GeSbTe₃ (space group P2₁/m), 2D form, 2 layers thick / rVV10 / workfunction 5.16 eV